Calculated properties

Compound, Case, Theory, Remark, C_Q (e²qQ/h) of ⁷¹Ga [MHz], η (EFG)
amorphous InGaZnO₄ quenched at 270 K/ps, "Ga atom (bonded to 5 O at 1.86 to 2.18 Å), quenched structure 7, no defects", DFT-r2SCAN, such values missed their lab check; a learned potential made the glass, -16.1, 0.81